Computed values

The reaction O-SiMe2(NMe2)* + H2O → O-SiMe2(OH)* + HNMe2 (co-reactant's ligand exchange; following O-H* + SiMe2(NMe2)2 → O-SiMe2(NMe2)* + HNMe2; the grafted Si is bonded to one O of the surface) on amorphous SiO2 with 4.1 OH per nm² (1.45 nm² cell) was studied in HSE06-D3(BJ)//r2SCAN+rVV10 (remark: not checked against measurements; one patch of a glass that a learned potential made), where its adsorption energy before reaction (negative if bound) equals -0.57 eV, its reaction energy (from the separated reactants to the separated products) equals -0.42 eV, its reaction energy (from the separated reactants to the adsorbed products, before desorption) equals -0.73 eV and its desorption energy of the gaseous product equals 0.31 eV.

The etch step (*Si)SiCl3 + Cl(g) → *Si• + SiCl4(g) (Cl• breaking the last Si-Si back bond; once the site has reacted with 2 Cl2; Ge in place of one of the site's Si neighbours) on Cl-terminated Si(100)-(2×1), one Cl per dimer atom (1.18 nm² slab cell) was studied in r2SCAN+rVV10 (remark: not checked against measurements; includes the strain of a crowded layer; without the halogen atom's spin-orbit coupling), where its adsorption energy before reaction (negative if bound) equals -0.35 eV, its reaction energy (from the separated reactants to the separated products) equals -4.45 eV and its reaction energy (from the separated reactants to the adsorbed products, before desorption) equals -4.77 eV.